DFT results

| Crystal | Space group | Theory | ρ [g/cm³] | Average nearest-neighbor distance ⟨d_NN⟩ [Å] | a [Å] | Cell length b [Å] | Length of lattice vector c [Å] | Conventional unit cell angle β [degrees] |
|---|---|---|---|---|---|---|---|---|
| Mg3CdHgSeTe4 | #8 | HSE06 hybrid DFT | 4.916 | 2.724 | 23.61 | 4.550 | 6.371 | 105.7 |